{"formula": "low-density a-InGaZnO₄ model with ρ = 5.53 g·cm⁻³", "case": "O atom (of those within 4 Å) whose 1s level changes most at an O vacancy (charge +2)", "xc": "r2SCAN with half a core hole", "remark": "such values missed their lab check; a learned potential made the glass; some sites include a lasting rearrangement of the glass", "1σ dispersion of the change in X-ray absorption centroid position at the oxygen K edge over 33 sites [eV]": 0.25, "⟨ΔE_centroid⟩ (O K-edge XAS, same atom with defect minus without, mean over the 3 sites bonded to 1 Ga and 3 Zn) [eV]": -0.33, "⟨ΔE_centroid⟩ (O K-edge XAS, same atom with defect minus without, mean over the 5 sites bonded to 2 In and 1 Ga) [eV]": -0.04, "per-atom defect-induced shift of the O K-edge centroid, averaged over the 3 O sites coordinated by 2 In, 1 Ga and 1 Zn [eV]": -0.31, "per-atom defect-induced shift of the O K-edge centroid, averaged over the 4 O sites coordinated by 1 In, 1 Ga and 1 Zn [eV]": -0.25, "per-atom defect-induced shift of the O K-edge centroid, averaged over the 4 O sites coordinated by 1 In, 1 Ga and 2 Zn [eV]": -0.23}
{"formula": "a-In-Ga-O (cation ratio In:Ga = 3:1)", "case": "hydroxyl's O at interstitial H (charge +1)", "xc": "LAK with a full core hole on r2SCAN geometries", "remark": "such values missed their lab check; a learned potential made the glass; some sites aren't minima in HSE06; some sites include a lasting rearrangement of the glass", "1σ dispersion of the change in X-ray absorption centroid position at the oxygen K edge over 33 sites [eV]": 0.22, "⟨ΔE_centroid⟩ (O K-edge XAS, same atom with defect minus without, mean over the 9 sites bonded to 2 In and 1 Ga) [eV]": 0.93, "shift of the O K-edge absorption centroid relative to the same atom without the defect, mean over the 17 sites bonded to 3 In [eV]": 1.05, "⟨ΔE_centroid⟩ (O K-edge XAS, same atom with defect minus without, mean over the 3 sites bonded to 1 In and 1 Ga) [eV]": 0.85}